CoSi2 (space group Fm-3m, No. 225), (111) cleavage with Fe replacing Co atoms at the fracture plane, fluorite-type structure, 2.05 Fe per nm² (1 per 4 primitive surface cells), charge-neutral cell, cleaved between atomic planes 1.53 Å apart, Si-terminated on both sides by r²SCAN (remark: not checked against measurements) → change in relaxed work of separation per Fe atom (bulk-to-surface segregation energy, negative if embrittling) -0.13 eV, relative change in relaxed work of separation with respect to the pure crystal -1.3 %, ideal work of separation to form two relaxed surfaces 3.31 J/m²